crystal, space group, system, theory, remark, result
zirconium trialuminide (Al3Zr), "I4/mmm, no. 139", "tungsten at the aluminum position (W_{Al}), the 4c Al site, D023 structure", LAK + defect scattering theory, not checked against measurements, residual resistivity in the dilute limit (averaged over directions) 34.8 μΩ cm per at.%
Al1 Ir1, "Pm-3m, no. 221", copper at the iridium position (Cu_{Ir}), r2SCAN + defect scattering theory, not checked against measurements; spin-orbit coupling would change it, residual resistivity in the dilute limit 5.40 μΩ cm per at.%